Simulation summary

According to HISS, a Ge dangling bond (backed by two Si and one Ge) with added OH near the interface of SiO2 on relaxed Si0.5Ge0.5(001) (0.5 Å into the Si0.5Ge0.5 from interface 2) (remark: one site in one model; a metastable level in HSE06; a lower structure may be missing; the passivant doesn't stay bonded at the defect; the defect moves or rebonds away from this site; its rebonding leaves an atom further out short of a bond; its depth differs with its charge; the same calculation in HSE06 missed its lab check) has a -1/-2 CTL relative to the Si0.5Ge0.5 VBM of 1.14 eV.